First-principles data

## HfTi$_{2}$N$_{3}$ in I4/mmm, (110) face, film 6.5 angstroms in thickness
WC results
density of states within about 0.2 eV of the Fermi energy: 0.356 states/eV per atom

## NbW$_{3}$S$_{4}$Se$_{4}$ in Cm, freestanding sheet, 1-layer slab
rev-vdW-DF2 results
density of states within about 0.2 eV of the Fermi energy: 0.437 states/eV per atom

## ScTaFeCo in P4mm, (110) surface, 8.7 Å film
DFT (LDA) results
density of states within about 0.2 eV of the Fermi energy: 0.788 states/eV per atom
maximum atom-resolved spin moment: 0.000 Bohr magnetons

## HfSTe in P3m1, freestanding sheet, 2-layer slab
PBE+D3(BJ) results
remark: doubtful: the differences between the cells may be largely numerical noise or rounding
density of states within about 0.2 eV of the Fermi energy: 0.222 states/eV per atom

## NiCoS2 in P-3m1, (10-10) surface, 5.8 Å film
DFT (LDA) results
density of states within about 0.2 eV of the Fermi energy: 0.883 states/eV per atom

## SrAuSi$_{3}$ in I4mm, (100) face, film 8.8 angstroms in thickness
r2SCAN+D3(BJ) results
remark: doubtful
density of states within about 0.2 eV of the Fermi energy: 0.263 states/eV per atom

## PdPt, thin film exposing the (101) face, approximately 11 Å thick, {111} in cubic notation, with gold replacing the outermost palladium
DFT-PBE results
remark: doubtful
density of states within about 0.2 eV of the Fermi energy: 1.605 states/eV per atom

## MnP-type IrSi in Pnma, (001) surface, 9.4 Å film
DFT-PBE results
density of states within about 0.2 eV of the Fermi energy: 0.515 states/eV per atom

## Ni$_{2}$Cu$_{3}$ in Immm, (001) face, film 12.7 angstroms in thickness
DFT-PBEsol results
density of states within about 0.2 eV of the Fermi energy: 1.078 states/eV per atom
maximum atom-resolved spin moment: 0.428 Bohr magnetons

## MoN in I4/mmm, (110) face, film 4.0 angstroms in thickness
DFT (LDA) results
density of states within about 0.2 eV of the Fermi energy: 0.424 states/eV per atom

## TaMoS4 in Pmmn, sheet, 1 layer
DFT-PBE results
density of states within about 0.2 eV of the Fermi energy: 0.419 states/eV per atom

## AuAg$_{3}$ in P6$_{3}$/mmc, (0001) face, film 7.2 angstroms in thickness
WC results
remark: doubtful
density of states within about 0.2 eV of the Fermi energy: 0.452 states/eV per atom

## ZrTiSi$_{4}$ in Amm2, (010) face, film 3.6 angstroms in thickness
DFT-PBEsol results
density of states within about 0.2 eV of the Fermi energy: 0.944 states/eV per atom

## SbNbSe$_{4}$ in P2/m, freestanding sheet, 2-layer slab
DFT-PBE results
density of states within about 0.2 eV of the Fermi energy: 0.192 states/eV per atom

## Ti$_{2}$GaAl in Pmmm, (110) face, film 6.9 angstroms in thickness
vdW-DF-cx results
density of states within about 0.2 eV of the Fermi energy: 1.146 states/eV per atom

## HfVS$_{4}$ in C2/m, freestanding sheet, 2-layer slab
PBE+D3(BJ) results
density of states within about 0.2 eV of the Fermi energy: 0.441 states/eV per atom
spin polarisation near the Fermi level: 89.22 %
maximum atom-resolved spin moment: 0.931 Bohr magnetons

## GaAlNP in R3m
DFT (LDA) results
density of states within about 0.2 eV of the Fermi energy: 0.153 states/eV per atom
mean carrier speed at the Fermi energy: 5.259 10⁵ m/s

## Pt$_{2}$Cu$_{3}$ in R$\bar{3}$m, (10$\bar{1}$1) face, film 6.9 angstroms in thickness
DFT-PBEsol results
density of states within about 0.2 eV of the Fermi energy: 0.860 states/eV per atom

## Ta$_{2}$NbCN$_{2}$ in Amm2, (010) face, film 9.2 angstroms in thickness
DFT-r2SCAN results
density of states within about 0.2 eV of the Fermi energy: 0.426 states/eV per atom

## NbC, thin film exposing the (001) face, roughly 9 Å in thickness, outermost Nb sites occupied by Hf
PW91 results
density of states within about 0.2 eV of the Fermi energy: 0.277 states/eV per atom

## WMo in Cmmm, (010) face, film 6.7 angstroms in thickness
RPBE results
density of states within about 0.2 eV of the Fermi energy: 0.855 states/eV per atom

## Zr$_{4}$AlPb in P$\bar{6}$m2, (11$\bar{2}$0) face, film 5.0 angstroms in thickness
DFT-PBEsol results
density of states within about 0.2 eV of the Fermi energy: 1.387 states/eV per atom

## α-ZrSi in Pnma, (010) surface, 3.8 Å film
DFT (LDA) results
density of states within about 0.2 eV of the Fermi energy: 0.664 states/eV per atom

## LiZn in Pm$\bar{3}$m, (110) face, film 10.7 angstroms in thickness
PBE+D3 results
density of states within about 0.2 eV of the Fermi energy: 0.372 states/eV per atom